According to r2SCAN, In4SiGeS10 [P1, #1] has an electron band mass of 0.34 m_0. At the HSE06 level, the MgCd2ZnSe4 (11-20) surface [P3m1, #156] (d_slab = 8.4 Å) shows a surface energy of 0.3 J m⁻². According to PBEsol, PbCd3SSe3 [Pmm2, #25] has a cell volume per atom of 30 Å³/atom. At the r2SCAN level, Ca3Ga5 [P2_1/m, #11] shows an a-axis length of 4.437 Å, a unit-cell parameter b of 14.94 Å and a c of 5.787 Å. At the HSE06 level, the Fr2HgF2Cl2 (100) surface [I4/mmm, #139] (d_slab = 9.9 Å) shows an ionisation energy of 6.4 eV. At the HSE06 level, the Ga2AlAs3 (10-10) surface [P31m, #157] (d_slab = 18.0 Å) shows a CBM depth below vacuum of 3.7 eV. According to HSE06, Cl substituting for I in Cs2ThI6 [P-3m1] (1 in 18) has a calculated largest Eg near the Fermi energy of 4.127 eV and a calculated electronic gap between occupied and empty levels of 4.127 eV. At the PBEsol level, Co4AsSb3 [Pmm2, #25] shows an a-axis length of 3.750 Å, a unit-cell parameter b of 5.091 Å and a c of 6.491 Å. According to PBEsol, a neutral Pt vacancy (site 2 of 2) in Pt6PdNi8 [C2/m] (30-atom cell) has a DOS within ~0.4 eV of EF of 1.488 states/eV per atom, a spin polarisation of the electronic states near the Fermi level of -43.12 %, a net μ_spin per cell of 15.56 Bohr magnetons and a max. atomic spin moment ms of 0.822 Bohr magnetons. At the HSE06 level, the YScRhPt (110) surface [P4mm, #99] (d_slab = 9.4 Å) (remark: doubtful: it includes the strain energy of another functional's geometry) shows a surface energy of 1.2 J m⁻². At the PET-OMat-S (machine-learned potential) level, a neutral Cu-on-Y antisite in Mg3Y3CuGe2 [P-62m] (27-atom cell, from the pure elements) shows a defect formation enthalpy ΔHf of 2.7 eV. According to PET-MAD-S 1.6 (machine-learned potential), Ca2LaZn3 [P4/mmm, #123] has a cell volume per atom of 25 Å³/atom. At the r²SCAN+D3(BJ)-ATM level, the Au4CuGa (010) surface [Cmmm, #65] (d_slab = 10.9 Å) shows a surface energy of 1.1 J m⁻². According to PBEsol, BaAuGa2 [R-3m, #166] has a formation energy of -0.5 eV atom⁻¹. At the HSE06 level, a neutral magnesium-on-rhodium antisite defect (Mg_Rh) (next to 4 In and 4 Mg) in Mg2Rh3In [Cmmm, #65] (relative to the pure elements, supercell of 54 atoms) (remark: doubtful: it includes the strain energy of another functional's geometry) shows a defect formation enthalpy ΔHf of 0.6 eV. According to PET-OMat-S (machine-learned potential), Ir3CuZn4 [I4/mmm] has a C44 of 99.44 GPa and a ν_VRH of 0.345. According to r2SCAN, the Fe4Zn3 (101) surface [I4/mmm, #139] (d_slab = 8.6 Å) has a DOS within ~0.2 eV of EF of 0.591 states/eV per atom, a spin polarisation of the electronic states near the Fermi level of -42.27 % and a max. atomic spin moment ms of 3.070 Bohr magnetons. At the LDA level, the Rb2TaCl6 (111) surface [Fm-3m, #225] (d_slab = 23.0 Å) (remark: doubtful) shows a work function Φ of 3.6 eV. At the SG4 level, a (11-20) film of InAu2SbBi2 (about 9 Å thick (on the ordered crystal's own axes)) shows a work function Φ of 4.1 eV. According to r²SCAN+rVV10, a nanosheet of W2SeTe3 [Pmc2_1, #26] (1L nanosheet) has a formation energy of -0.1 eV atom⁻¹. At the HSE06 level, the Ta11Nb (010) surface [Cmmm, #65] (d_slab = 13.9 Å) shows a work function Φ of 4.9 eV. At the r2SCAN level, the MgHgTe2 (100) surface [Pmn2_1, #31] (d_slab = 11.5 Å) shows a CBM depth below vacuum of 3.9 eV. At the PBEsol level, Sc2SnO2 [I4/mmm, #139] shows a lowest ω_opt(Γ) (< 0 if imaginary) of 64.90 1/cm. At the PBEsol level, Y2Pt4InGa [P-3m1, #164] shows a DOS within ~0.2 eV of EF of 0.508 states/eV per atom. According to r²SCAN+rVV10, a neutral oxygen vacancy defect (Vac_O) in CrOF3 [P4_1, #76] (40-atom supercell) has a net μ_spin per cell of 10 Bohr magnetons and a max. atomic spin moment ms of 2.387 Bohr magnetons. According to HISS, Heusler TiPd2In has a DOS within ~0.4 eV of EF of 0.557 states/eV per atom. According to PBEsol, an antimony-for-germanium substitution (Sb_Ge) (3-fold site) in Ca3Ag2Ge4 [C2/m, #12] (site fraction 1/12) has a substitution energy E_sub of -0.2 eV. At the HISS level, the AuGaS2 (010) surface [Cc, #9] (d_slab = 16.8 Å) shows a calculated bandgap of 2.8 eV. According to PBEsol, the La2Ag2O5 (100) surface [C2/m, #12] (d_slab = 18.4 Å) has a DOS within ~0.2 eV of EF of 0.281 states/eV per atom. At the HSE06 level, Ga substituting for Mg in MgO [Fm-3m] (6.25% Ga) shows a calculated largest Eg near the Fermi energy of 4.172 eV and a calculated electronic gap between occupied and empty levels of 0.473 eV. Experiment gives undoped MgO (Fm-3m) a band gap of 7.6 eV. At the r2SCAN level, Hf5ZrCu10 [I4mm] shows a cell volume per atom of 15 Å³/atom. According to OFR2, the Sc2GeTe4 (001) surface [P-1, #2] (d_slab = 19.2 Å) has a CBM depth below vacuum of 4.6 eV.